Computed values

crystal	space group	theory	result
PdW3Ta4	Pmmm	r²SCAN	Vzz(Pd) 7.12 ×10²¹ V/m²; palladium electric field gradient (EFG) asymmetry parameter 0.44; Pd quadrupolar coupling magnitude 114 MHz; highest NQR transition frequency for Pd 32.9 MHz
Ga9Fe4Sc11	Cmmm	r²SCAN	Vzz(Fe) 2.82 ×10²¹ V/m²; iron electric field gradient (EFG) asymmetry parameter 0.45
AuK8I4Br3	R-3m	r2SCAN+rVV10	Vzz(Br) -1.85 ×10²¹ V/m²; bromine electric field gradient (EFG) asymmetry parameter 0.00; Br quadrupolar coupling magnitude 13.8 MHz; highest NQR transition frequency for Br 6.90 MHz
Ba3GdLuS6	R-3c	r2SCAN+rVV10	Vzz(S) -1.25 ×10²¹ V/m²; sulfur electric field gradient (EFG) asymmetry parameter 0.78; S quadrupolar coupling magnitude 2.10 MHz; highest NQR transition frequency for S 1.15 MHz
CuLu2RbSeS3	Cmcm	r²SCAN	Vzz(Se) 5.47 ×10²¹ V/m²; selenium electric field gradient (EFG) asymmetry parameter 0.00
BiMg4RbSb2	P4/mmm	r2SCAN+rVV10	Vzz(Sb) -0.52 ×10²¹ V/m²; antimony electric field gradient (EFG) asymmetry parameter 0.00; Sb quadrupolar coupling magnitude 6.87 MHz; highest NQR transition frequency for Sb 2.06 MHz
TaTi2Mg	P4/mmm	r²SCAN	Vzz(Mg) -0.57 ×10²¹ V/m²; magnesium electric field gradient (EFG) asymmetry parameter 0.00; Mg quadrupolar coupling magnitude 2.72 MHz; highest NQR transition frequency for Mg 0.817 MHz; Vzz(Ti) 1.95 ×10²¹ V/m²; titanium electric field gradient (EFG) asymmetry parameter 0.00
NbURbO6	Imma	r²SCAN	Vzz(Nb) -7.91 ×10²¹ V/m²; niobium electric field gradient (EFG) asymmetry parameter 0.13; Nb quadrupolar coupling magnitude 61.2 MHz; highest NQR transition frequency for Nb 10.2 MHz